Computed values

Task: estimate the HSEsol result for ZrTiV3Ir (space group R3m).
Answer: volume per atom 15 Å³/atom

Task: estimate the TM result for Pt2B (space group P63/mmc).
Answer: density of electronic states g(E) within roughly 0.4 eV on either side of the Fermi level 0.505 states/eV per atom

Task: estimate the MACE-MPA-0 (machine-learned potential) result for Pt2Co3NiCu6 (space group Cm).
Answer: incompressibility 171 GPa

Q: What does hybrid DFT (HSE06) give for a LiAlH4(001) slab (space group I41/a) (10.4 Å film)?
A: The computed band gap is 5.4 eV.

Q: What does HSE06@PBE give for a theta-Al2O3(100) slab (11.5 Å film)?
A: The computed band gap is 6.3 eV.
When bulk Al2O3 (θ, C2/m) is measured, the band gap is 7.4 eV.

Task: estimate the DFT (PBEsol) result for a Zn_Mg center in hexagonal MgB2 (1 in 24).
Answer: density of electronic states g(E) within roughly 0.4 eV on either side of the Fermi level 0.217 states/eV per atom

Q: What does hybrid DFT (HSE06) give for a neutral V_Cs center in Cs2TlTiCl6 (space group R-3) (30-atom cell)?
A: The computed HOMO-LUMO energy gap ΔEHL is 0.246 eV, the total spin magnetic moment of the cell is 2 Bohr magnetons and the maximum local spin moment is 0.893 Bohr magnetons.

Task: estimate the DFT-LDA result for the (101) surface of MnGaSi (space group I4/mmm) (8.7 Å film).
Answer: work function 4.0 eV

Q: What does r2SCAN+rVV10 give for a neutral F vacancy (next to 2 Ni) in a sheet of NiBi2F8 (33-atom cell) (remark: doubtful)?
A: The E_vac − E_CBM is 4.6 eV.

Q: What does hybrid DFT (HSE06) give for TiTaNi2Si2 (space group Amm2)?
A: The density of electronic states g(E) within roughly 0.4 eV on either side of the Fermi level is 0.430 states/eV per atom.

Q: What does hybrid DFT (HSE06) give for a neutral V_B center (3-fold site) in HfNb2B4 (space group Immm) (35-atom cell, from the pure elements) (remark: doubtful: it includes the strain energy of another functional's geometry)?
A: The ΔEf is 2.9 eV.

Q: What does hybrid DFT (HSE06) give for Ga3PAs2 (space group C2221)?
A: The volume per atom is 22 Å³/atom.